Simulation summary

[r2SCAN+rVV10] a free-standing (010) film of 8 cation layers cut from non-polar orthorhombic (Pbcn) HfO2, indexed on a 4.9 × 5.7 × 5.2 Å cell, bare (remark: not checked against measurements): mean cation Bader charge in cation layer 1 (counted from the surface, mean of both faces) = 2.59 e, mean cation Bader charge in cation layer 2 (counted from the surface, mean of both faces) = 2.66 e, mean cation Bader charge in cation layer 3 (counted from the surface, mean of both faces) = 2.66 e, mean cation Bader charge in cation layer 4 (counted from the surface, mean of both faces) = 2.66 e
[r2SCAN+rVV10] a free-standing (010) film of 6 cation layers cut from polar orthorhombic (Pca21) ZrO2, polar axis c, bare (remark: not checked against measurements): mean cation Bader charge in cation layer 1 (counted from the surface, mean of both faces) = 2.58 e, mean cation Bader charge in cation layer 2 (counted from the surface, mean of both faces) = 2.67 e, mean cation Bader charge in cation layer 3 (counted from the surface, mean of both faces) = 2.68 e
[r2SCAN+rVV10] vacuum-separated Hf0.5Zr0.5O2 (010) slab containing 6 cation planes and constructed from the nonpolar orthorhombic structure (space group Pbcn), orientation given in the axes of a 4.9 × 5.7 × 5.2 Å cell, Hf planes alternating with Zr planes, 1 H2O per surface, in-plane cell area 26 Å² (remark: not checked against measurements; it may have no barrier to the lower form; sensitive to the arrangement of H; only metastable): mean cation Bader charge in cation layer 1 (counted from the face with the higher vacuum level) = 2.64 e, mean cation Bader charge in cation layer 2 (counted from the face with the higher vacuum level) = 2.68 e, mean cation Bader charge in cation layer 3 (counted from the face with the higher vacuum level) = 2.68 e, mean cation Bader charge in cation layer 4 (counted from the face with the higher vacuum level) = 2.68 e, mean cation Bader charge in cation layer 5 (counted from the face with the higher vacuum level) = 2.67 e, mean cation Bader charge in cation layer 6 (counted from the face with the higher vacuum level) = 2.64 e